Computed values

Crystal, Symmetry, System, Method, Ionization potential [eV]
LiP (lithium monophosphide), "P2_1/c, monoclinic", (1 0 0) slab, r2SCAN, 3.70
SiP2O7 (silicon diphosphate), "P2_1/c, monoclinic", (0 1 0) slab, r²SCAN+rVV10, 9.45
Te2SeO7, "Pmn2_1, orthorhombic", (0 1 0) slab, r2SCAN, 8.38
layered perovskite K2SrTa2O7, -, (0 0 1) slab, r2SCAN, 4.19
CaAgF5, P-1, (011) surface, r2SCAN, 7.96
ZnBe3O4, "I-42m, tetragonal", (1 0 2) slab, r2SCAN, 6.72
CdI2-type silicon(IV) sulfide, "P-3m1, trigonal", (0001) slab, r²SCAN+rVV10, 6.76
AlSiCN, "Pca2_1, orthorhombic", (0 1 0) slab, r2SCAN, 4.88
Mg3VO4, "P2/c, monoclinic", (1 2 1) slab, r²SCAN+U, 2.50
SrAlIO6, P312, (0001) surface, r2SCAN, 4.32
P2Cl4, P-1, (010) surface, r²SCAN+rVV10, 5.89
rhombohedral aluminium trifluoride, -, (01-12) slab, r2SCAN, 10.03
LiNO3, R-3c, (10-14) surface, r2SCAN, 7.30
CaPb3Se4, Cmmm, (201) surface, r²SCAN+rVV10, 4.60
Au2SnSeS2, Cmc21, (100) surface, r²SCAN+rVV10, 6.16